First-principles data

PBEsol gives a niobium-for-indium substitution in cubic InP (space group F-43m) (in the q = +2 charge state) (remark: from a small supercell, whose images affect the defect strongly) a distance between Nb and its 4 nearest P neighbours of 2.40 Å and a Nb–P bond-stretching force constant (4 nearest P neighbours) of 9.0 eV/Å².